| Formula | Space group | System | Method | Remark | Result |
|---|---|---|---|---|---|
| orthorhombic Na₃POS₃ | Cmc2₁ | neutral P self-interstitial, 32-atom supercell | PBEsol | - | calculated HOMO-LUMO gap 0.631 eV |
| Sc3GaAl2N6 | P3m1 | C substituting for N (site 6 of 6), 1 in 18 | HSE06 | - | calculated HOMO-LUMO gap 2.154 eV; total magnetic moment per cell 1 Bohr magnetons; largest on-site spin moment 0.355 Bohr magnetons |
| WSe2 | P-6m2 | neutral W vacancy (site 2 of 3), 36-atom cell | r2SCAN | doubtful: the moment doesn't fit the electron count, so bands are partly filled on this k-mesh | calculated HOMO-LUMO gap 0.000 eV |
| clinoenstatite-type MgGeO₃ | - | Au dopant on a Mg site (site 2 of 2), x_Au = 12.5% | BLYP | - | calculated HOMO-LUMO gap 0.353 eV |
| tetragonal ordered In₀.₅Ga₀.₅As | I4̄2m | neutral As vacancy defect (next to 1 Ga and 3 In), 32-atom supercell | WC | - | calculated HOMO-LUMO gap 0.000 eV |
| Zr3S4Se2 | P-3m1 | V substituting for Zr (next to 6 S), 16.7% V | r2SCAN | doubtful: the run may have ended in a false, metastable or unconverged electronic or spin state | calculated HOMO-LUMO gap 0.000 eV |
| monoclinic ordered AlP₀.₈Sb₀.₂ | Cm | neutral P self-interstitial, 30-atom supercell | HSE06 | - | calculated HOMO-LUMO gap 0.000 eV |
| monoclinic HfSnS₂Se₂ | C2 | - | N12 | - | calculated HOMO-LUMO gap 0.093 eV |
| Mo2SSe2Te | R3m | neutral Mo-on-Te antisite, 24-atom cell | HISS | doubtful | calculated HOMO-LUMO gap 0.000 eV; total magnetic moment per cell 2 Bohr magnetons; largest on-site spin moment 2.330 Bohr magnetons |
| MoTe2 | P-6m2 | neutral Mo vacancy (site 2 of 3), 48-atom cell | HSE06 | doubtful: the k-points may have missed a band edge, or a crossing of bands | calculated HOMO-LUMO gap 0.055 eV |
| monoclinic Ta₂VO₆ | C2/m | neutral vanadium vacancy defect, 36-atom supercell | TPSSh | - | calculated HOMO-LUMO gap 1.084 eV; total magnetic moment per cell 7 Bohr magnetons; largest on-site spin moment 2.642 Bohr magnetons |
| triclinic In₃N₂P | P1 | S dopant on a N site (site 2 of 4), 1-in-16 replacement | r2SCAN | - | calculated HOMO-LUMO gap 0.000 eV |
| Sc₂Bi₂Sb₂Te₉ | - | neutral Te vacancy defect (site 3 of 9) in a sheet, 30-atom supercell | MS1 | - | calculated HOMO-LUMO gap 0.111 eV |
| trigonal ordered In₀.₅Ga₁.₅NAs | P3m1 | neutral In vacancy defect, 32-atom supercell | rMS-RPBEl | - | calculated HOMO-LUMO gap 0.000 eV |
| monoclinic Be₂Hg₅Te₇ | Cm | neutral Te vacancy defect (site 1 of 7), 42-atom supercell | PBEsol | - | calculated HOMO-LUMO gap 0.000 eV |
| monoclinic SnGe₈Si₃ | Cm | neutral Ge vacancy defect (site 6 of 8), 24-atom supercell | LDA | doubtful: a label or description may not fit the structure that was computed | calculated HOMO-LUMO gap 0.000 eV |